First-principles data

Formula; Case; Functional; Remark; Mean optical permittivity
tetragonal (P42/nmc) HfO2 with Ga on 12.5% of the cation sites and Ta on 12.5% of the cation sites; stress-free, one quasi-random Hf24Ga4Ta4O64 cell; HSE; "not checked against measurements; the tetragonal cell is distorted, and is tetragonal only on average; the cell is held, and may deform if free"; 4.39
polar orthorhombic (Pca21) HfO2 with Ba on 3.12% of the cation sites and compensating vacancies on 1.56% of the O sites; stress-free, one quasi-random Hf31BaO63 cell; HSE; not checked against measurements; 4.40
tetragonal (P42/nmc) Hf0.5Zr0.5O2 with Ga on 12.5% of the cation sites and compensating vacancies on 3.12% of the O sites; clamped to the polar phase's (111) plane at 0% biaxial strain, in its own lowest orientation, one quasi-random Hf14Zr14Ga4O62 cell; r²SCAN; "not checked against measurements; the tetragonal cell is distorted, and is tetragonal only on average"; 4.74
t-phase ZrO2 (space group P42/nmc) with 6.25 cation% Ti; εxx = εyy = -2% referred to the polar phase's (111) plane, this phase's own lowest-energy orientation, one SQS realization, Zr30Ti2O64; GGA-PBEsol; not checked against measurements; 5.60
Sr-doped m-ZrO2 (P21/c), 6.25 cat% Sr, with 3.12% compensating O vacancies; stress-free, Zr30Sr2O62 SQS supercell, one configuration; DFT-LDA; not checked against measurements; 5.15
La-doped m-ZrO2 (P21/c), 12.5 cat% La, with 3.12% compensating O vacancies; stress-free, Zr28La4O62 SQS supercell, one configuration; GGA-PBEsol; not checked against measurements; 5.19
polar orthorhombic (Pca21) ZrO2 with Ce on 6.25% of the cation sites, with the dopants filling adjacent cation planes in turn, normal to the polar phase's b axis; stress-free, Zr30Ce2O64 cell; GGA-PBEsol; not checked against measurements; 5.68
tetragonal (P42/nmc) ZrO2 with Gd on 6.25% of the cation sites and compensating vacancies on 1.56% of the O sites; clamped to the polar phase's (001) plane at 0% biaxial strain, in its own lowest orientation, one quasi-random Zr30Gd2O63 cell; r2SCAN+rVV10; not checked against measurements; 5.02
cation-codoped polar orthorhombic ZrO2 containing Y (3.12% of cation sites) and Nb (3.12% of cation sites); stress-free, Zr30YNbO64 SQS supercell, one configuration; DFT-LDA; not checked against measurements; 5.52
t-ZrO2:Gd (P42/nmc) with 12.5% Gd on the cation sublattice and 3.12% charge-compensating V_O on the O sublattice; stress-free, Zr28Gd4O62 SQS supercell, one configuration; r²SCAN; "not checked against measurements; the tetragonal cell is distorted, and is tetragonal only on average; the cell is held, and may deform if free"; 4.94
HfO2:Lu,Ta (12.5 and 12.5 cat%, respectively) in the monoclinic P21/c phase; stress-free, Hf24Lu4Ta4O64 SQS supercell, one configuration; r2SCAN+rVV10; not checked against measurements; 4.66
polar orthorhombic ZrO2 with Te substituting for 12.5% of the cations; stress-free, Zr28Te4O64 SQS supercell, one configuration; r2SCAN+rVV10; not checked against measurements; 5.31
t-HfO2:Be (P42/nmc) with 3.12% Be on the cation sublattice and 1.56% charge-compensating V_O on the O sublattice; εxx = εyy = 0% referred to the polar phase's (001) plane, this phase's own lowest-energy orientation, one SQS realization, Hf31BeO63; r²SCAN; "not checked against measurements; the tetragonal cell is distorted, and is tetragonal only on average"; 4.62
In-doped m-Hf0.5Zr0.5O2 (P21/c), 12.5 cat% In, with 3.12% compensating O vacancies; stress-free, Hf14Zr14In4O62 SQS supercell, one configuration; GGA-PBEsol; not checked against measurements; 5.02
cation-codoped polar orthorhombic ZrO2 containing Lu (12.5% of cation sites) and Nb (12.5% of cation sites); stress-free, Zr24Lu4Nb4O64 SQS supercell, one configuration; DFT-LDA; not checked against measurements; 5.62
t-Hf0.5Zr0.5O2:La (P42/nmc) with 6.25% La on the cation sublattice and 1.56% charge-compensating V_O on the O sublattice; εxx = εyy = -1% referred to the polar phase's (111) plane, this phase's own lowest-energy orientation, one SQS realization, Hf15Zr15La2O63; DFT-LDA; "not checked against measurements; the tetragonal cell is distorted, and is tetragonal only on average"; 5.33
polar orthorhombic (Pca21) ZrO2 with Gd on 12.5% of the cation sites and Nb on 12.5% of the cation sites; stress-free, one quasi-random Zr24Gd4Nb4O64 cell; DFT-LDA; not checked against measurements; 5.62
monoclinic (P21/c) ZrO2 with N on 3.12% of the anion sites and F on 3.12% of the anion sites; Zr32O60N2F2 periodic cell, no epitaxial constraint, relaxed lattice; GGA-PBEsol; not checked against measurements; 5.34
Dy-doped m-HfO2 (P21/c), 6.25 cat% Dy, with 1.56% compensating O vacancies; stress-free, Hf30Dy2O63 SQS supercell, one configuration; DFT-LDA; not checked against measurements; 4.90
6.25 cat% Al-doped polar orthorhombic HfO2 (Pca21) with charge-compensating vacancies on 1.56% of the oxygen sites and dopants sequentially filling neighboring cation layers perpendicular to the c axis; Hf30Al2O63 periodic cell, no epitaxial constraint, relaxed lattice; r2SCAN+rVV10; not checked against measurements; 4.62
monoclinic (P21/c) Hf0.5Zr0.5O2 with Mg on 3.12% of the cation sites and compensating vacancies on 1.56% of the O sites; stress-free, one quasi-random Zr16Hf15MgO63 cell; r²SCAN; not checked against measurements; 4.63
Pca21-phase ZrO2 doped with 6.25% Y and 3.12% Ge (cation-site basis) and containing 1.56% compensating O vacancies (O-site basis); stress-free, Zr29Y2GeO63 SQS supercell, one configuration; HSE; not checked against measurements; 4.57
monoclinic Hf0.25Zr0.75O2 (P21/c); stress-free, Zr24Hf8O64 SQS supercell, one configuration; r2SCAN+rVV10; not checked against measurements; 4.82
polar orthorhombic (Pca21) Hf0.5Zr0.5O2 with Ba on 6.25% of the cation sites and compensating vacancies on 3.12% of the O sites; stress-free, one quasi-random Hf15Zr15Ba2O62 cell; r2SCAN+rVV10; not checked against measurements; 4.83
monoclinic (P21/c) HfO2 with Al on 12.5% of the cation sites, Si on 6.25% of the cation sites and compensating vacancies on 3.12% of the O sites; stress-free, one quasi-random Hf26Al4Si2O62 cell; r2SCAN+rVV10; not checked against measurements; 4.27
tetragonal (P42/nmc) Hf0.5Zr0.5O2 with S on 3.12% of the anion sites; stress-free, Hf16Zr16O62S2 SQS supercell, one configuration; DFT-LDA; "not checked against measurements; the tetragonal cell is distorted, and is tetragonal only on average; the cell is held, and may deform if free"; 5.57
Hf0.5Zr0.5O2:Al,W (12.5 and 6.25 cat%, respectively) in the monoclinic P21/c phase; stress-free, Hf13Zr13Al4W2O64 SQS supercell, one configuration; r²SCAN; not checked against measurements; 4.65
HfO2:Sr (Pca2₁, 6.25% cation-site substitution, 3.12% of O sites vacant for charge balance); stress-free, Hf30Sr2O62 SQS supercell, one configuration; DFT-LDA; not checked against measurements; 5.04
tetragonal (P42/nmc) Hf0.5Zr0.5O2 with Sc on 12.5% of the cation sites and Nb on 12.5% of the cation sites; stress-free, one quasi-random Hf12Zr12Sc4Nb4O64 cell; DFT-LDA; not checked against measurements; 5.55
Dy-doped m-Hf0.5Zr0.5O2 (P21/c), 6.25 cat% Dy, with 1.56% compensating O vacancies; stress-free, Hf15Zr15Dy2O63 SQS supercell, one configuration; r²SCAN; not checked against measurements; 4.62
tetragonal polymorph of HfO2 (P42/nmc); polar-phase (001) in-plane lattice, ε∥ = -3%, this phase in its lowest-energy epitaxial orientation; r²SCAN; not checked against measurements; 4.74
Sc-doped m-HfO2 (P21/c), 18.8 cat% Sc, with 4.69% compensating O vacancies; stress-free, Hf26Sc6O61 SQS supercell, one configuration; GGA-PBEsol; not checked against measurements; 4.82